According to DFT (PBE), tetragonal BaOsIr<sub>5</sub>P<sub>2</sub> [P4/mmm] has an E<sub>f</sub> of -0.46 eV atom⁻¹.

At the r²SCAN+U level, CoOsF6 [P-1] shows an E<sub>f</sub> of -2.05 eV atom⁻¹.